Calculated properties

## α-Al2O3, Ir_i, charge +2, spin 1/2, about Ci symmetry, nucleus: Al with 6 O at 1.82 to 2.08 Å, 2.87 Å from the atom with the most spin, mean of 2 alike
HSE06 results
remark: the isotropic part lacks core polarization
isotropic hyperfine parameter a for ²⁷Al: -2.92 MHz
b(²⁷Al) = (A∥ − A_iso)/2: 0.57 MHz

## wurtzite AlN (P63mc), Hf on Al's site next to interstitial N, charge +1, spin 1/2, about C1 symmetry, nucleus: Al with 4 N at 1.80 to 1.86 Å, 1.8 Å from the atom with the most spin
DD-PBE0 on HSE06 geometries results
remark: the isotropic part lacks core polarization
isotropic hyperfine parameter a for ²⁷Al: -6.67 MHz
b(²⁷Al) = (A∥ − A_iso)/2: 2.03 MHz